Calculations on Na$_4$MgU$_3$N$_8$ [R-3m] with r2SCAN yield a number of 6d electrons per uranium atom in filled states of 2.1, a U 6d-band center vs. VBM (occupied states) of -2.78 eV, a number of 5f electrons per uranium atom in filled states of 2.6, a U 5f-band center vs. VBM (occupied states) of -1.30 eV, a number of 2p electrons per nitrogen atom in filled states of 3.9 and a N 2p-band center vs. VBM (occupied states) of -1.78 eV.

With r2SCAN, we obtain for MgNi$_6$Sb [Pmm2] a number of 3d electrons per nickel atom in filled states of 9.0, a centroid of the occupied Ni 3d PDOS (E$_F$ = 0) of -1.81 eV, a number of 5s electrons per antimony atom in filled states of 1.6, a centroid of the occupied Sb 5s PDOS (E$_F$ = 0) of -11.07 eV, a number of 5p electrons per antimony atom in filled states of 3.7 and a centroid of the occupied Sb 5p PDOS (E$_F$ = 0) of -5.30 eV.

Calculations on InPO$_4$·2H$_2$O [P2$_1$/c] with r2SCAN yield a number of 3p electrons per phosphorus atom in filled states of 1.0, a P 3p-band center vs. VBM (occupied states) of -4.51 eV, a number of 2p electrons per oxygen atom in filled states of 5.0 and an O 2p-band center vs. VBM (occupied states) of -2.69 eV.

Calculations on CeP5O14 [Pmna] with r²SCAN+U yield a number of 2p electrons per oxygen atom in filled states of 4.7 and an O 2p-band center vs. VBM (occupied states) of -5.61 eV.

With r2SCAN, we obtain for K$_3$HF$_2$ [Immm] a number of 3p electrons per potassium atom in filled states of 6.0, a K 3p-band center vs. VBM (occupied states) of -12.69 eV, a number of 1s electrons per hydrogen atom in filled states of 1.6, a H 1s-band center vs. VBM (occupied states) of -0.40 eV, a number of 2p electrons per fluorine atom in filled states of 5.8 and a F 2p-band center vs. VBM (occupied states) of -3.20 eV.

With r2SCAN, we obtain for Mg$_3$In$_2$Ga$_2$ [P-1] a number of 5s electrons per indium atom in filled states of 1.4, a centroid of the occupied In 5s PDOS (E$_F$ = 0) of -5.38 eV, a number of 5p electrons per indium atom in filled states of 2.5, a centroid of the occupied In 5p PDOS (E$_F$ = 0) of -3.11 eV, a number of 4s electrons per gallium atom in filled states of 1.4 and a centroid of the occupied Ga 4s PDOS (E$_F$ = 0) of -5.83 eV.

Calculations on Mg2Al3Ge [R-3m] with r2SCAN yield a number of 3p electrons per aluminum atom in filled states of 2.5, a centroid of the occupied Al 3p PDOS (E$_F$ = 0) of -4.11 eV, a number of 4s electrons per germanium atom in filled states of 1.4, a centroid of the occupied Ge 4s PDOS (E$_F$ = 0) of -8.39 eV, a number of 4p electrons per germanium atom in filled states of 3.2 and a centroid of the occupied Ge 4p PDOS (E$_F$ = 0) of -3.97 eV.

Calculations on Rb$_3$Cu$_2$F$_7$ [I4/mmm] with r²SCAN+U yield a number of 4p electrons per rubidium atom in filled states of 6.0, a Rb 4p-band center vs. VBM (occupied states) of -8.75 eV, a number of 3d electrons per copper atom in filled states of 9.1, a Cu 3d-band center vs. VBM (occupied states) of -3.60 eV, a number of 2p electrons per fluorine atom in filled states of 5.8 and a F 2p-band center vs. VBM (occupied states) of -3.07 eV.

Calculations on Tl2PbO4 [Fd-3m] with r2SCAN yield a number of 6p electrons per lead atom in filled states of 0.9, a Pb 6p-band center vs. VBM (occupied states) of -3.27 eV, a number of 2p electrons per oxygen atom in filled states of 4.9 and an O 2p-band center vs. VBM (occupied states) of -2.97 eV.

Calculations on Y$_3$RhIn$_3$Sn$_2$ [P-62m] with r2SCAN yield a number of 5p electrons per indium atom in filled states of 2.2, a centroid of the occupied In 5p PDOS (E$_F$ = 0) of -3.46 eV, a number of 5s electrons per tin atom in filled states of 1.2, a centroid of the occupied Sn 5s PDOS (E$_F$ = 0) of -8.19 eV, a number of 5p electrons per tin atom in filled states of 3.0 and a centroid of the occupied Sn 5p PDOS (E$_F$ = 0) of -2.96 eV.

With r2SCAN, we obtain for tantalum hemicarbide [Pbcn] a number of 5d electrons per tantalum atom in filled states of 3.9, a centroid of the occupied Ta 5d PDOS (E$_F$ = 0) of -2.77 eV, a number of 2p electrons per carbon atom in filled states of 3.3 and a centroid of the occupied C 2p PDOS (E$_F$ = 0) of -4.48 eV.

Calculations on holmium aluminate [Pnma] with r2SCAN yield a number of 5d electrons per holmium atom in filled states of 1.2, a Ho 5d-band center vs. VBM (occupied states) of -2.66 eV, a number of 3p electrons per aluminum atom in filled states of 0.7, an Al 3p-band center vs. VBM (occupied states) of -3.72 eV, a number of 2p electrons per oxygen atom in filled states of 5.1 and an O 2p-band center vs. VBM (occupied states) of -2.09 eV.

With r²SCAN+rVV10, we obtain for Ni5IrSe12 [C2/m] a number of 3d electrons per nickel atom in filled states of 8.6, a centroid of the occupied Ni 3d PDOS (E$_F$ = 0) of -2.87 eV, a number of 5d electrons per iridium atom in filled states of 7.6, a centroid of the occupied Ir 5d PDOS (E$_F$ = 0) of -2.89 eV, a number of 4p electrons per selenium atom in filled states of 4.3 and a centroid of the occupied Se 4p PDOS (E$_F$ = 0) of -3.64 eV.

Calculations on Ti$_9$InGa$_2$ [P4/mmm] with r2SCAN yield a number of 4s electrons per gallium atom in filled states of 1.2, a centroid of the occupied Ga 4s PDOS (E$_F$ = 0) of -7.04 eV, a number of 4p electrons per gallium atom in filled states of 2.7 and a centroid of the occupied Ga 4p PDOS (E$_F$ = 0) of -2.61 eV.

Calculations on MgCo$_2$Al$_9$ [P6/mmm] with r2SCAN yield a number of 3d electrons per cobalt atom in filled states of 8.2, a centroid of the occupied Co 3d PDOS (E$_F$ = 0) of -1.98 eV, a number of 3p electrons per aluminum atom in filled states of 2.2 and a centroid of the occupied Al 3p PDOS (E$_F$ = 0) of -3.63 eV.

Calculations on NbVNi [Amm2] with r2SCAN yield a number of 4d electrons per niobium atom in filled states of 4.3, a centroid of the occupied Nb 4d PDOS (E$_F$ = 0) of -2.07 eV, a number of 3d electrons per vanadium atom in filled states of 4.0, a centroid of the occupied V 3d PDOS (E$_F$ = 0) of -1.78 eV, a number of 3d electrons per nickel atom in filled states of 8.7 and a centroid of the occupied Ni 3d PDOS (E$_F$ = 0) of -2.52 eV.

With r2SCAN, we obtain for TiNi$_5$Sb [P4/mmm] a number of 5p electrons per antimony atom in filled states of 3.6 and a centroid of the occupied Sb 5p PDOS (E$_F$ = 0) of -4.43 eV.

Calculations on Ti5Sn3As [P63/mcm] with r2SCAN yield a number of 3d electrons per titanium atom in filled states of 3.0, a centroid of the occupied Ti 3d PDOS (E$_F$ = 0) of -1.60 eV, a number of 5s electrons per tin atom in filled states of 1.4, a centroid of the occupied Sn 5s PDOS (E$_F$ = 0) of -7.97 eV, a number of 5p electrons per tin atom in filled states of 3.1 and a centroid of the occupied Sn 5p PDOS (E$_F$ = 0) of -2.94 eV.

Calculations on BaMn$_2$V$_2$O$_8$ [I4$_1$/acd] with r²SCAN+U yield a number of 2p electrons per oxygen atom in filled states of 5.0 and an O 2p-band center vs. VBM (occupied states) of -3.49 eV.

Calculations on TiNb$_2$Se$_4$S$_2$ [R3m] with r²SCAN+rVV10 yield a number of 3d electrons per titanium atom in filled states of 2.6, a centroid of the occupied Ti 3d PDOS (E$_F$ = 0) of -3.08 eV, a number of 4d electrons per niobium atom in filled states of 4.1, a number of 4p electrons per selenium atom in filled states of 4.3, a centroid of the occupied Se 4p PDOS (E$_F$ = 0) of -2.93 eV and a number of 3p electrons per sulfur atom in filled states of 4.5.

With r²SCAN+rVV10, we obtain for Rb$_2$LaCeTe$_4$ [P2/m] a number of 4p electrons per rubidium atom in filled states of 6.0, a Rb 4p-band center vs. VBM (occupied states) of -11.50 eV, a number of 5d electrons per lanthanum atom in filled states of 1.8, a number of 4f electrons per lanthanum atom in filled states of 0.2, a La 4f-band center vs. VBM (occupied states) of -1.45 eV and a number of 5d electrons per cerium atom in filled states of 1.7.

With r2SCAN, we obtain for LaPd$_2$Al [Pnma] a number of 3p electrons per aluminum atom in filled states of 2.1 and a centroid of the occupied Al 3p PDOS (E$_F$ = 0) of -2.63 eV.

With r2SCAN, we obtain for Fe$_2$RhPt$_8$ [C2/m] a number of 3d electrons per iron atom in filled states of 6.4, a centroid of the occupied Fe 3d PDOS (E$_F$ = 0) of -3.90 eV, a number of 4d electrons per rhodium atom in filled states of 8.2, a centroid of the occupied Rh 4d PDOS (E$_F$ = 0) of -2.45 eV, a number of 5d electrons per platinum atom in filled states of 9.0 and a centroid of the occupied Pt 5d PDOS (E$_F$ = 0) of -3.55 eV.

With r²SCAN+rVV10, we obtain for PtAsTe$_4$ [C2/m] a number of 5s electrons per tellurium atom in filled states of 1.9, a centroid of the occupied Te 5s PDOS (E$_F$ = 0) of -11.67 eV, a number of 5p electrons per tellurium atom in filled states of 4.1 and a centroid of the occupied Te 5p PDOS (E$_F$ = 0) of -3.51 eV.